Crystal, Symmetry, System, Theory, Result
PdAsO4, I41md, "(110) face, 6.9 Å thin film", r2SCAN, DOS near EF (about ±0.2 eV) 0.377 states/eV per atom
Cs2TaBr6, Fm-3m, "(110) surface, 15.1 Å film", HSE12s, DOS near EF (about ±0.2 eV) 0.559 states/eV per atom
ZnAuSrSi2, I-4m2, -, r²SCAN+SOC, DOS near EF (about ±0.2 eV) 0.223 states/eV per atom
Ag2Cu3Al, -, "(001) film, about 13 Å thick (on the ordered crystal's own axes), with Pt for the outermost Ag", PBEsol, DOS near EF (about ±0.2 eV) 0.374 states/eV per atom
ordered Hf0.5Ti0.5Si2, F222, "(110) face, 8.4 Å thin film", r2SCAN, DOS near EF (about ±0.2 eV) 0.545 states/eV per atom
NiRhMg2Sb2, Ibam, "(010) face, 6.2 Å thin film", HSE06, DOS near EF (about ±0.2 eV) 0.558 states/eV per atom
CoFe6, -, "slab cut parallel to the (11-20) plane, film thickness ~10 Å, {321}-oriented with respect to the parent cubic axes, Al in place of the outermost Fe", HSE06, DOS near EF (about ±0.2 eV) 0.329 states/eV per atom; spin polarization around the Fermi energy -22.91 %; highest spin magnetic moment among all atomic sites 3.054 μ_B
PdCo, P-3m1, "(10-10) face, 4.6 Å thin film", PBEsol, DOS near EF (about ±0.2 eV) 1.346 states/eV per atom; spin polarization around the Fermi energy -42.13 %; highest spin magnetic moment among all atomic sites 1.909 μ_B
Ag7Au2, P-62m, "(10-10) face, 20.6 Å thin film", PBEsol, DOS near EF (about ±0.2 eV) 0.261 states/eV per atom
Os2YSi2, I4/mmm, "(100) face, 8.2 Å thin film", HSE06, DOS near EF (about ±0.2 eV) 0.534 states/eV per atom
Ga2Ni4La2Ca, C2/m, -, PBEsol, DOS near EF (about ±0.2 eV) 0.635 states/eV per atom; Hill-averaged shear modulus GH 26.41 GPa; Young's modulus (Voigt–Reuss–Hill average) 71.81 GPa; Poisson's ratio (Voigt–Reuss–Hill average) 0.359; isotropic aggregate VP 4.197 km s⁻¹; aggregate shear-wave velocity VS 1.966 km s⁻¹
CaRh2GaGe, I4mm, "(100) surface, 8.3 Å film", r2SCAN, DOS near EF (about ±0.2 eV) 0.549 states/eV per atom
WFr2OCl5, I4mm, "(100) face, 3.6 Å thin film", r2SCAN, DOS near EF (about ±0.2 eV) 0.562 states/eV per atom
NiTi2As, P21/m, "(010) face, 3.6 Å thin film", LDA, DOS near EF (about ±0.2 eV) 1.474 states/eV per atom
SnPd6Te2, I4mm, "(100) face, 8.0 Å thin film", HSE12s, DOS near EF (about ±0.2 eV) 0.451 states/eV per atom
Al3Cu2Ag3, R3m, -, BEEF-vdW, DOS near EF (about ±0.2 eV) 0.283 states/eV per atom